Calculated properties

With HISS, we obtain for the (010) surface of ScInN2 in Pmma (8.1 Å film) an electron affinity of 3.1 eV.
With rev-vdW-DF2, we obtain for the (100) surface of Al2S3 in C2/m (7.4 Å film) an ionization energy of 6.3 eV.
Calculations on a neutral aluminum monovacancy (V_Al) (site 5 of 6) in Al6As3PSb2 in P3m1, #156 (48-atom cell) with DFT (r2SCAN) yield a mean outward shift of the defect site's first shell of neighbours of -0.125 Å and a largest shift of a host atom of 0.391 Å.
With hybrid DFT (HSE06), we obtain for a neutral Mn-on-Hf antisite in MnHfF6 in Fm-3m (32-atom cell, from the pure elements) (remark: doubtful: it includes the strain energy of another functional's geometry) a formation energy of 7.9 eV.
Calculations on a neutral tin monovacancy (V_Sn) in 1T-tin disulfide (27-atom cell, Sn-rich) with SCAN (remark: doubtful: it includes the strain energy of another functional's geometry) yield a formation energy of 6.0 eV.
Calculations on CuHfInS3 in P2_1/m, #11 with DFT (r2SCAN) (remark: doubtful) yield an electron effective mass of 0.81 electron masses.
Calculations on the (11-20) facet of CoNi2Ru in P-6m2, #187 (3.8 Å film) with DFT (r2SCAN) yield a density of states within about 0.2 eV of the Fermi level of 1.026 states/eV per atom, a spin polarisation near the Fermi level of -40.22 % and a largest spin moment on one atom of 2.180 μB.
With DFT (LDA), we obtain for neutral interstitial nitrogen (N_i) in AsMgRu in Pnma, #62 (24-atom cell) a density of states within about 0.4 eV of the Fermi level of 0.427 states/eV per atom.